Formula & Space group & Case & Functional & Remark & Result \\
\hline
Be$_{2}$Cu$_{2}$GeO$_{5}$ & P2$_{1}$/m & - & r²SCAN+rVV10 & - & net moment 0.00 μB/atom \\
terbium iron silicide (Tb$_{3}$Fe$_{2}$Si$_{3}$) & Cmcm & - & DFT (r2SCAN) & 4f moments left out & largest atomic moment 2.46 μB; magnetisation 0.00 T; size of the spin polarisation at Fermi level 0.00 %; lead of parallel spins over the best other order -52 meV per magnetic atom \\
Co$_{3}$ZnGa$_{3}$ intermetallic & P2$_{1}$/m & - & DFT (r2SCAN) & - & energy of formation -0.16 eV/atom \\
barium iron telluride (BaFeTe$_{3}$) & C2 & - & DFT (r2SCAN) & - & energy of formation -0.84 eV/atom \\
gallium ruthenium oxide (GaRuO$_{4}$) & P$\bar{4}$2$_{1}$m & - & SCAN & - & density 6.31 g/cm³ \\
RuSbTe$_{4}$ & Pm & non-spin-polarized & r²SCAN+rVV10 & - & density 7.32 g/cm³; cohesive energy 3.47 eV/atom; states at Fermi level 0.285 per eV per atom \\
Hf$_{2}$Ta$_{4}$VW$_{6}$ intermetallic & Cm & - & DFT (r2SCAN) & - & volume 17.6 Å³/atom \\
Sc$_{2}$SbTe$_{5}$ & I4/mmm & - & r²SCAN+rVV10 & - & net moment 0.00 μB/atom \\
titanium tungsten oxide (TiWO$_{4}$) & P2/m & - & r²SCAN+U & not an altermagnet & spin polarisation of a current along its best direction 0.00 %; largest altermagnetic splitting 0.00 eV; mean altermagnetic splitting 0.000 eV \\
Ta$_{4}$MnFe intermetallic & P4/nmm & - & DFT (r2SCAN) & - & net moment 0.00 μB/atom \\
ZnSc2S4 & Fd-3m & - & r²SCAN+rVV10 & - & volume 20.4 Å³/atom \\
copper nitride (CuN$_{3}$) & I4$_{1}$/amd & (110) surface & r²SCAN+rVV10 & - & surface energy 0.21 J/m2 \\
titanium tantalum oxide (TiTaO$_{3}$) & P1 & - & r²SCAN+U & - & volume 11.5 Å³/atom \\
barium tungsten carbide (BaWC$_{2}$) & P1 & - & r²SCAN+rVV10 & - & density 7.49 g/cm³; energy above competing phases 189 meV/atom; cohesive energy 6.48 eV/atom; states at Fermi level 0.33 per eV per atom \\
Ag$_{2}$Zn$_{2}$O$_{5}$ & C2 & - & r²SCAN+rVV10 & - & net moment 0.00 μB/atom \\
LiY2Cr3O6(CO3)2 & P-1 & - & DFT (r2SCAN) & the magnetic order is undecided & net moment 0.00 μB/atom \\